Computed values

monoclinic ZrO2, Ta–Ga defect pair (TaZr–GaZr), charge +1, spin 1/2, about C1 symmetry, nucleus: Zr with 7 O at 2.04 to 2.27 Å, 2.27 Å from the atom with the most spin by DFT-HSE06 (remark: a lower, rearranged state exists) -> C_Q(⁹¹Zr) -34.2 MHz, quadrupole asymmetry parameter 0.24, spin-up minus spin-down electron count in the atom's Voronoi cell -0.013 electrons, atomic s spin population ρ_s (PAW sphere) -0.002 electrons, integrated p spin density inside the atomic PAW sphere -0.001 electrons, integrated d spin density inside the atomic PAW sphere -0.009 electrons